Computed values

Q: What does r2SCAN give for the (010) surface of Pb3S2Se (space group P21/m) (slab thickness = 12.0 Å)?
A: The surface energy σ is 0.16 J/m².

Task: estimate the HSE12 result for the (100) surface of mercury zinc telluride HgZn2Te3 (space group I-4m2) (slab thickness = 8.8 Å).
Answer: theoretical bandgap energy 2.20 eV